{"formula": "CH3CCHC(CH3)O adsorbed on Co/Si-terminated CoSi2(110)", "xc": "RPBE//rev-vdW-DF2", "remark": "the same calculation in rev-vdW-DF2 missed its lab check", "formation energy (gas-phase references: CH4, H2O, H2) [eV]": 5.63}